Compound & Space group & System & Method & Remark & Formation energy [eV per atom] \\
\hline
ordered Zr₀.₅Ti₀.₅TaSi₁.₅Ge₀.₅ & Pm, No. 6 & 1/1 superlattice & rev-vdW-DF2 & doubtful: it includes the strain energy of another functional's geometry & -0.36 \\